DFT results

With DFT-PBEsol, we obtain for monoclinic ordered Mg0.4Hg0.6Te0.5S0.3Se0.2 in C2, No. 5 an enthalpy of mixing ΔH_mix from the I-4m2 end members Mg2Hg3S4Se and Mg2Hg3Te4Se of 32.49 meV/atom.